HSE06 predicts that Mo3WO12 (Cm, No. 8) has a density of 4.923 g/cm³, a mean distance to the nearest neighbour of 1.740 Å, a lattice constant a of 10.66 Å, a lattice constant b of 10.65 Å, a lattice constant c of 3.943 Å and a β of the conventional cell of 90.06 °.
r2SCAN gives MoFe2Al (Fm-3m) (remark: not the ground state; doubtful) a density of 7.496 g/cm³, a mean distance to the nearest neighbour of 2.565 Å, a lattice constant a of 5.924 Å and a mean distance from the Fe site to its 8 nearest neighbours of 2.565 Å.
HSE06 gives Sn2SiGeO8 (I-4m2) a density of 5.898 g/cm³, a mean distance to the nearest neighbour of 1.749 Å, a lattice constant a of 6.507 Å, a lattice constant c of 6.199 Å and a mean distance from the Sn site to its 8 nearest neighbours of 2.182 Å.
r2SCAN gives Zr2TiRh (P4/mmm, No. 123) a density of 7.354 g/cm³, a mean distance to the nearest neighbour of 2.872 Å, a lattice constant a of 3.293 Å, a lattice constant c of 6.939 Å and a mean distance from the Ti site to its 8 nearest neighbours of 2.972 Å.
HSE06 predicts that CaSiP2O8 (C2/m, No. 12) has a density of 3.216 g/cm³, a mean distance to the nearest neighbour of 1.614 Å, a lattice constant a of 7.698 Å, a lattice constant b of 4.987 Å, a lattice constant c of 6.948 Å and a β of the conventional cell of 92.53 °.
r2SCAN gives Ba2Al4Si3As (P-4m2, No. 115) a density of 4.019 g/cm³, a mean distance to the nearest neighbour of 2.785 Å, a lattice constant a of 4.778 Å, a lattice constant c of 9.806 Å and a mean distance from the As site to its 4 nearest neighbours of 2.621 Å.
PBEsol gives CoTlSi (P21/m) a density of 9.946 g/cm³, a mean distance to the nearest neighbour of 2.431 Å, a lattice constant a of 4.579 Å, a lattice constant b of 4.050 Å, a lattice constant c of 5.454 Å and a β of the conventional cell of 105.9 °.
r2SCAN predicts that Ta3Pd (Pm-3n, No. 223) has a density of 15.65 g/cm³, a mean distance to the nearest neighbour of 2.659 Å, a lattice constant a of 5.165 Å and a mean distance from the Pd site to its 12 nearest neighbours of 2.887 Å.
r2SCAN predicts that ZnGaNO (Pmc21, No. 26) has a density of 5.850 g/cm³, a mean distance to the nearest neighbour of 1.922 Å, a lattice constant a of 3.209 Å, a lattice constant b of 5.606 Å, a lattice constant c of 5.212 Å and a mean distance from the Ga site to its 4 nearest neighbours of 1.912 Å.
HSE06 predicts that Ga5P4Sb (Cm, No. 8) has a density of 4.509 g/cm³, a mean distance to the nearest neighbour of 2.390 Å, a lattice constant a of 13.11 Å, a lattice constant b of 3.955 Å, a lattice constant c of 9.694 Å and a β of the conventional cell of 119.5 °.
r2SCAN gives Mg6SiSn (Amm2) a density of 2.862 g/cm³, a mean distance to the nearest neighbour of 3.064 Å and a mean distance from the Si site to its 12 nearest neighbours of 3.094 Å.
r2SCAN predicts that Sr2NF (strontium nitride fluoride) (R-3m, No. 166) has a density of 4.590 g/cm³, a mean distance to the nearest neighbour of 2.617 Å, a lattice constant a of 3.772 Å, a lattice constant c of 18.34 Å and a mean distance from the Sr site to its 6 nearest neighbours of 2.664 Å.